| Crystal | System | Functional | Remark | Result |
|---|---|---|---|---|
| SiH2(SiH2)5 + HF2⁻ reaction in water (Si-Si cleavage at SiH2-SiH2, ring cluster model of a-Si) | 3 further explicit waters, etchant at 1 mol/L, an alternative to the lowest path found, associative path | ωB97M-V/SMD//B3LYP-D4 | this method missed its lab check | ΔG‡(25 °C, largest rise from reactants or any earlier minimum) 109.4 kJ mol⁻¹ |
| aqueous Si-O scission with F⁻ as the etching species (SiF3-OSi(OH)3 cluster for SiO2) | 6 further explicit waters, etchant at 1 mol/L, an alternative to the lowest path found, associative path | ωB97M-V/C-PCM//B3LYP-D4 | this method missed its lab check | ΔG‡(25 °C, largest rise from reactants or any earlier minimum) 30.3 kJ mol⁻¹ |
| aqueous cleavage of the Si-N bond of SiCl(OH)2-NHSiH3 (a cluster model of nitride with leftover Cl) by H2PO4⁻ | 3 further explicit waters, etchant at 1 mol/L, associative path | LC-ωPBE-D3(BJ)/SMD//B3LYP-D4 | this method missed its lab check; ωB97M-V's Si-N barriers are far below those from measured etch rates | ΔG‡(25 °C, largest rise from reactants or any earlier minimum) 24.0 kJ mol⁻¹; log10 of the Eyring rate constant per bond (s⁻¹) at 25 °C and 1 M etchant 8.6 |
| Ti-N bond-breaking reaction in wet etching of an oxidized titanium nitride surface (modeled as the cluster Ti(OH)3-NH2) by aqueous HCl | 3 further explicit waters, etchant at 1 mol/L, its parts already together, a path on which the metal first binds the new group | ωB97M-V/C-PCM//B3LYP-D4 | this method missed its lab check; the metal has fewer neighbors than in many solids, so may react far more easily than its film; the metal may hold too few waters; ωB97M-V's barriers on metals are below measured ones | ΔG‡(25 °C, largest rise from reactants or any earlier minimum) 39.4 kJ mol⁻¹; log10 of the Eyring rate constant per bond (s⁻¹) at 25 °C and 1 M preassociated etchant 5.9 |
| Si-O hydrolysis step in acidic wet etching of SiO2 (modeled by the Si(OSiH3)(OH)2-OSiH3 cluster) with aqueous H3O⁺ | 6 further explicit waters, etchant at 1 mol/L, an alternative to the lowest path found, associative path | ωB97M-V/SMD//B3LYP-D4 | this method missed its lab check; probably too high, as the hydronium must stay beside the bond | ΔG‡(25 °C, largest rise from reactants or any earlier minimum) 81.6 kJ mol⁻¹ |
| the aqueous cleavage of the Si-H bond of Si(SiH3)F2-H (a cluster model of silicon) by HF with H3O⁺ | 3 further explicit waters, etchant at 1 mol/L, its parts already together, associative path | DLPNO-CCSD(T)/CBS//B3LYP-D4 plus ωB97M-V/SMD solvation | this method missed its lab check | ΔG‡(25 °C, largest rise from reactants or any earlier minimum) 73.6 kJ mol⁻¹; log10 of the Eyring rate constant per bond (s⁻¹) at 25 °C and 1 M preassociated etchant -0.1 |
| Si-O hydrolysis step in acidic wet etching of SiO2 (modeled by the Si(OSiH3)F2-OSiH3 cluster) with aqueous H3O⁺ | 6 further explicit waters, etchant at 1 mol/L, associative path | ωB97M-V/C-PCM//B3LYP-D4 | this method missed its lab check; probably too high, as the hydronium must stay beside the bond | ΔG‡(25 °C, largest rise from reactants or any earlier minimum) 72.8 kJ mol⁻¹; log10 of the Eyring rate constant per bond (s⁻¹) at 25 °C and 1 M etchant 0.0 |
| wet chemical oxidation of the Ge-Si bond in SiGe (cluster model GeH(SiH3)2-SiH3) by aqueous H2SO5 | 3 further explicit waters, etchant at 1 mol/L, its parts already together, one-step oxidation | PBE0-D3(BJ)/SMD//B3LYP-D4 | this method missed its lab check; ωB97M-V's barriers for Ge and SiGe are far above those from measured etch rates | ΔG‡(25 °C, largest rise from reactants or any earlier minimum) 106.8 kJ mol⁻¹; log10 of the Eyring rate constant per bond (s⁻¹) at 25 °C and 1 M preassociated etchant -5.9 |
| aqueous cleavage of the Si-C bond of Si(OH)2F-CH2SiH3 (a cluster model of SiC or SiCO) by water (helped by ethylenediamine) | 3 further explicit waters, etchant at 1 mol/L, an alternative to the lowest path found, associative path | ωB97M-V/C-PCM//B3LYP-D4 | this method missed its lab check | ΔG‡(25 °C, largest rise from reactants or any earlier minimum) 122.8 kJ mol⁻¹ |
| the aqueous cleavage of the Si-N bond of Si(NH2)2(OH)-NHSiH3 (a cluster model of silicon nitride) by acid hydrolysis with H3O⁺ | 1 further explicit water, etchant at 1 mol/L, an alternative to the lowest path found, associative path | LC-ωPBE-D3(BJ)/SMD//B3LYP-D4 | this method missed its lab check; with so few waters the barrier may be far off; ωB97M-V's Si-N barriers are far below those from measured etch rates | ΔG‡(25 °C, largest rise from reactants or any earlier minimum) 97.6 kJ mol⁻¹ |
| HCl-induced splitting of Hf(OH)F2-OHf(OH)3 (HfO2 model cluster) at its Hf–O bond under aqueous conditions | 3 further explicit waters, etchant at 1 mol/L, its parts already together, a path on which the metal first binds the new group | ωB97M-V/SMD//B3LYP-D4 | this method missed its lab check; the metal has fewer neighbors than in many solids, so may react far more easily than its film; the metal may hold too few waters; ωB97M-V's barriers on metals are below measured ones; forms with a further bridge, which can be much lower, were left out | ΔG‡(25 °C, largest rise from reactants or any earlier minimum) 67.8 kJ mol⁻¹; log10 of the Eyring rate constant per bond (s⁻¹) at 25 °C and 1 M preassociated etchant 0.9 |
| bond-breaking attack by aqueous HF, with H3O⁺ present, on the Sn–O bond of the Sn-silicate model cluster SnF3–OSi(OH)3 | 3 further explicit waters, etchant at 1 mol/L, its parts already together, a path on which the metal first binds the new group | PBE0-D3(BJ)/SMD//B3LYP-D4 | this method missed its lab check; the metal has fewer neighbors than in many solids, so may react far more easily than its film; the metal may hold too few waters; ωB97M-V's barriers on metals are below measured ones; forms with a further bridge, which can be much lower, were left out | ΔG‡(25 °C, largest rise from reactants or any earlier minimum) 44.8 kJ mol⁻¹; log10 of the Eyring rate constant per bond (s⁻¹) at 25 °C and 1 M preassociated etchant 4.9 |
| Si-Si bond cleavage in SiF3-SiH2OH (a cluster model of silicon) by F⁻ in aqueous solution | 3 further explicit waters, etchant at 1 mol/L, associative path | PBE0-D3(BJ)/SMD//B3LYP-D4 | this method missed its lab check | ΔG‡(25 °C, largest rise from reactants or any earlier minimum) 90.9 kJ mol⁻¹; log10 of the Eyring rate constant per bond (s⁻¹) at 25 °C and 1 M etchant -3.1 |
| the aqueous cleavage of the Ge-O bond of Ge(OH)3-OGe(OH)3 (a cluster model of GeO2) by F⁻ | 6 further explicit waters, etchant at 1 mol/L, associative path | PBE0-D3(BJ)/SMD//B3LYP-D4 | this method missed its lab check | ΔG‡(25 °C, largest rise from reactants or any earlier minimum) 46.9 kJ mol⁻¹; log10 of the Eyring rate constant per bond (s⁻¹) at 25 °C and 1 M etchant 4.6 |
| rupture of the Ti–O linkage of Ti(OSiH3)2(OH)–OSiH3 (a molecular model of titanium silicate) on reaction with H3PO4 in water | 3 further explicit waters, etchant at 1 mol/L, a path on which the metal first binds the new group | LC-ωPBE-D3(BJ)/SMD//B3LYP-D4 | this method missed its lab check; rough, as its top isn't a saddle; the metal has fewer neighbors than in many solids, so may react far more easily than its film; the metal may hold too few waters; ωB97M-V's barriers on metals are below measured ones; forms with a further bridge, which can be much lower, were left out | ΔG‡(25 °C, largest rise from reactants or any earlier minimum) 43.5 kJ mol⁻¹; log10 of the Eyring rate constant per bond (s⁻¹) at 25 °C and 1 M etchant 5.2 |
| rupture of the Ge–O linkage of GeF3–OSi(OH)3 (a molecular model of germanium silicate) on reaction with HF in water | 3 further explicit waters, etchant at 1 mol/L, a second alternative to the lowest path found, associative path | ωB97M-V/SMD//B3LYP-D4 | this method missed its lab check; rough, as a constrained structure stands in for a saddle | ΔG‡(25 °C, largest rise from reactants or any earlier minimum) 42.2 kJ mol⁻¹ |
| aqueous Si-Ge scission with F⁻ as the etching species (SiH2(GeH3)-GeH3 cluster for SiGe) | no further explicit waters, etchant at 1 mol/L, associative path | PBE0-D3(BJ)/SMD//B3LYP-D4 | this method missed its lab check; rough, as its top isn't a saddle; with so few waters the barrier may be far off; ωB97M-V's barriers for Ge and SiGe are far above those from measured etch rates | ΔG‡(25 °C, largest rise from reactants or any earlier minimum) 35.7 kJ mol⁻¹; log10 of the Eyring rate constant per bond (s⁻¹) at 25 °C and 1 M etchant 6.5 |
| the aqueous cleavage of the Si-N bond of SiF3-NHSi(CH3)3 (a cluster model of SiCN) by F⁻ | 3 further explicit waters, etchant at 1 mol/L, associative path | LC-ωPBE-D3(BJ)/SMD//B3LYP-D4 | this method missed its lab check; ωB97M-V's Si-N barriers are far below those from measured etch rates | ΔG‡(25 °C, largest rise from reactants or any earlier minimum) 42.1 kJ mol⁻¹; log10 of the Eyring rate constant per bond (s⁻¹) at 25 °C and 1 M etchant 5.4 |
| the aqueous cleavage of the Ti-O bond of Ti(OH)F2-OTi(OH)3 (a cluster model of TiO2) by HCl | 3 further explicit waters, etchant at 1 mol/L, its parts already together, a path on which the metal first binds the new group | PBE0-D3(BJ)/SMD//B3LYP-D4 | this method missed its lab check; the vibrations don't confirm a saddle; the metal has fewer neighbors than in many solids, so may react far more easily than its film; the metal may hold too few waters; ωB97M-V's barriers on metals are below measured ones; forms with a further bridge, which can be much lower, were left out | activation free energy at 25 °C (largest rise from the reactants or any earlier minimum, on or off the pathway) 52.5 kJ mol⁻¹; log10 of the Eyring rate constant per bond (s⁻¹) at 25 °C and 1 M preassociated etchant 3.6 |
| aqueous Si-O scission with F⁻ as the etching species (Si(OH)2F-OSiH3 cluster for SiO2) | 6 further explicit waters, etchant at 1 mol/L, associative path | r2SCAN-D4/SMD//B3LYP-D4 | this method missed its lab check | ΔG‡(25 °C, largest rise from reactants or any earlier minimum) 51.7 kJ mol⁻¹; log10 of the Eyring rate constant per bond (s⁻¹) at 25 °C and 1 M etchant 3.7 |
| HF-induced splitting of InF2(H2O)-NHIn(OH)2(H2O) (InN model cluster) at its In–N bond under aqueous conditions | 3 further explicit waters, etchant at 1 mol/L, a path on which the metal first binds the new group | LC-ωPBE-D3(BJ)/SMD//B3LYP-D4 | this method missed its lab check; the metal has fewer neighbors than in many solids, so may react far more easily than its film; the metal may hold too few waters; ωB97M-V's barriers on metals are below measured ones; forms with a further bridge, which can be much lower, were left out | ΔG‡(25 °C, largest rise from reactants or any earlier minimum) 78.1 kJ mol⁻¹; log10 of the Eyring rate constant per bond (s⁻¹) at 25 °C and 1 M etchant -0.9 |
| aqueous oxidation of the Si-H bond of Si(OH)-H on an edge of a ten-atom cage cut from silicon and capped with H, as on a (100) face (a cluster model of silicon) by H2O2 with F⁻ | 3 further explicit waters, etchant at 1 mol/L, its parts already together, an alternative to the lowest path found, multistep oxidation | LC-ωPBE-D3(BJ)/SMD//B3LYP-D4 | this method missed its lab check | ΔG‡(25 °C, largest rise from reactants or any earlier minimum) 125.6 kJ mol⁻¹ |
| aqueous cleavage of the Si-O bond of Si(CH3)2-O in the ring Si(CH3)2O(SiH2O) (a cluster model of a low-k organosilicate) by water | 3 further explicit waters, in pure water, associative path | DLPNO-CCSD(T)/CBS//B3LYP-D4 plus ωB97M-V/SMD solvation | this method missed its lab check | ΔG‡(25 °C, largest rise from reactants or any earlier minimum) 59.5 kJ mol⁻¹; log10 of the per-bond transition state theory rate in s⁻¹ at 25 °C in pure H2O 2.4 |
| reaction SiF3-OTi(OH)3 + HF2⁻ (aqueous Si–O cleavage, Ti silicate cluster model) | 3 further explicit waters, etchant at 1 mol/L, associative path | ωB97M-V/C-PCM//B3LYP-D4 | this method missed its lab check; the metal has fewer neighbors than in many solids, so may react far more easily than its film; the metal may hold too few waters; forms with a further bridge, which can be much lower, were left out | ΔG‡(25 °C, largest rise from reactants or any earlier minimum) 70.6 kJ mol⁻¹; log10 of the Eyring rate constant per bond (s⁻¹) at 25 °C and 1 M etchant 0.4 |
| the aqueous cleavage of the Si-Br bond of Si(SiH3)3-Br (a cluster model of silicon after a halogen's etch) by OH⁻ | no further explicit waters, etchant at 1 mol/L, direct path with no adduct | ωB97M-V/SMD//B3LYP-D4 | this method missed its lab check; rough, as its top isn't a saddle; with so few waters the barrier may be far off | ΔG‡(25 °C, largest rise from reactants or any earlier minimum) 19.0 kJ mol⁻¹; log10 of the Eyring rate constant per bond (s⁻¹) at 25 °C and 1 M etchant 9.5; base-10 logarithm of the second-order rate constant per bond in L/(mol·s) from the Eyring equation at 25 °C and infinite dilution 9.5 |
| the aqueous cleavage of the B-N bond of B(NH2)(OH)-NHB(NH2)2 (a cluster model of boron nitride) by H3PO4 | 3 further explicit waters, etchant at 1 mol/L, an alternative to the lowest path found, associative path | ωB97M-V/C-PCM//B3LYP-D4 | this method missed its lab check | ΔG‡(25 °C, largest rise from reactants or any earlier minimum) 49.7 kJ mol⁻¹ |
| H3PO4-assisted hydrolysis of the Si-O bond of Si(CF3)(OH)2-OSiH3 in water (cluster model of a low-k film or silane monolayer) | 3 further explicit waters, etchant at 1 mol/L, an alternative to the lowest path found, associative path | PBE0-D3(BJ)/SMD//B3LYP-D4 | this method missed its lab check | ΔG‡(25 °C, largest rise from reactants or any earlier minimum) 52.8 kJ mol⁻¹ |
| Si–N bond cleavage in Si(CH2SiH3)(OH)2-NHSiH3 (SiCN cluster model) by OH⁻ and N(CH3)4⁺ in aqueous solution | 3 further explicit waters, etchant at 1 mol/L, its parts already together, an alternative to the lowest path found, associative path | ωB97M-V/C-PCM//B3LYP-D4 | this method missed its lab check; ωB97M-V's Si-N barriers are far below those from measured etch rates | ΔG‡(25 °C, largest rise from reactants or any earlier minimum) 74.1 kJ mol⁻¹ |
| the aqueous cleavage of the Si-H bond of Si(SiH3)(OH)2-H (a cluster model of silicon) by water (helped by NH3) | 3 further explicit waters, etchant at 1 mol/L, associative path | r2SCAN-D4/SMD//B3LYP-D4 | this method missed its lab check | ΔG‡(25 °C, largest rise from reactants or any earlier minimum) 44.9 kJ mol⁻¹; log10 of the Eyring rate constant per bond (s⁻¹) at 25 °C and 1 M etchant 4.9 |
| aqueous Si-O scission with F⁻ as the etching species (Si(OSiH3)F2-OSiH3 cluster for SiO2) | 4 further explicit waters, etchant at 1 mol/L, associative path | LC-ωPBE-D3(BJ)/SMD//B3LYP-D4 | this method missed its lab check | ΔG‡(25 °C, largest rise from reactants or any earlier minimum) 44.9 kJ mol⁻¹; log10 of the Eyring rate constant per bond (s⁻¹) at 25 °C and 1 M etchant 4.9 |
| H2F3⁻-induced splitting of Si(OSiH3)2(OH)-OH (SiO2 model cluster) at its Si–O bond under aqueous conditions | 3 further explicit waters, etchant at 1 mol/L, associative path | LC-ωPBE-D3(BJ)/SMD//B3LYP-D4 | this method missed its lab check | ΔG‡(25 °C, largest rise from reactants or any earlier minimum) 57.4 kJ mol⁻¹; log10 of the Eyring rate constant per bond (s⁻¹) at 25 °C and 1 M etchant 2.7 |
| hydrolytic cleavage of the Si-O bond in aqueous Si(CH3)2F-OSiH3 (a cluster representing a low-k OSG dielectric) | 3 further explicit waters, in pure water, an alternative to the lowest path found, associative path | LC-ωPBE-D3(BJ)/SMD//B3LYP-D4 | this method missed its lab check | ΔG‡(25 °C, largest rise from reactants or any earlier minimum) 104.4 kJ mol⁻¹ |